Relaxed structures from a DFT study of gaseous Co(NH2)(cod); name: amido(1,5-cyclooctadiene)cobalt

They can include metastable forms and fragments. An ion may have rearranged or come apart. Learned potentials proposed many of the starting structures.

The neutral form of Co(NH2)(cod) (8 C, 1 Co, 14 H and 1 N atoms, triplet), relaxed in ωB97X-D3(BJ):
24
pbc="F F F"
Co -1.29 0.685 0.519
N -2.58 0.314 1.788
H -3.47 0.783 1.886
H -2.466 -0.298 2.584
C 1.451 1.209 -0.613
C 1.735 0.807 0.851
C 0.743 -0.171 1.448
C 0.176 -1.231 0.824
C 0.465 -1.676 -0.593
C -0.5 -1.08 -1.643
C -0.877 0.373 -1.423
C -0.031 1.384 -0.929
H 1.973 2.157 -0.815
H 1.897 0.48 -1.306
H 2.761 0.403 0.94
H 1.718 1.714 1.476
H 0.505 -0.028 2.509
H -0.51 -1.855 1.407
H 0.393 -2.774 -0.638
H 1.506 -1.432 -0.848
H -1.433 -1.667 -1.643
H -0.06 -1.21 -2.65
H -1.76 0.698 -1.991
H -0.347 2.414 -1.142

The cation of Co(NH2)(cod) (8 C, 1 Co, 14 H and 1 N atoms, charge +1, quartet), relaxed in ωB97X-D3(BJ):
24
pbc="F F F"
Co -1.237 0.327 0.839
N -2.657 0.657 1.874
H -2.751 1.436 2.516
H -3.508 0.106 1.901
C 1.404 1.221 -0.612
C 1.694 0.811 0.849
C 0.887 -0.345 1.403
C 0.375 -1.412 0.727
C 0.554 -1.716 -0.749
C -0.529 -1.103 -1.663
C -0.878 0.351 -1.423
C -0.069 1.342 -0.95
H 1.873 2.2 -0.784
H 1.886 0.53 -1.315
H 2.766 0.568 0.952
H 1.534 1.679 1.51
H 0.777 -0.357 2.496
H -0.131 -2.178 1.33
H 0.52 -2.808 -0.876
H 1.556 -1.408 -1.069
H -1.459 -1.69 -1.574
H -0.221 -1.216 -2.717
H -1.883 0.652 -1.752
H -0.501 2.351 -0.912

The anion of Co(NH2)(cod) (8 C, 1 Co, 14 H and 1 N atoms, charge -1, doublet), relaxed in ωB97X-D3(BJ):
24
pbc="F F F"
Co -0.303 -0.616 1.22
N 0.152 -1.463 2.873
H 1.086 -1.714 3.18
H -0.481 -1.721 3.622
C -0.785 -0.587 -1.692
C 0.592 -1.262 -1.487
C 1.204 -0.946 -0.131
C 1.328 0.352 0.402
C 0.884 1.607 -0.339
C -0.569 2.013 0.008
C -1.432 0.823 0.396
C -1.52 -0.384 -0.37
H -0.661 0.38 -2.213
H -1.395 -1.207 -2.375
H 1.276 -1.002 -2.326
H 0.456 -2.357 -1.535
H 1.861 -1.727 0.276
H 2.055 0.501 1.211
H 0.983 1.454 -1.428
H 1.565 2.444 -0.099
H -1.005 2.601 -0.831
H -0.544 2.697 0.876
H -2.305 1.082 1.016
H -2.445 -0.97 -0.255
